HCOOH* on PhEt-covered Mo(321) (1.2 PhEt nm⁻²) (1.67 nm² cell, PhEt: ethylbenzene) was studied in rev-vdW-DF2 (remark: this method missed its lab check on clean surfaces), where its adsorption energy (negative if bound) equals -1.83 eV.